At the r2SCAN+SOC level, YPt2Pd intermetallic in Cmmm shows an atomic volume of 17.2 A^3/atom.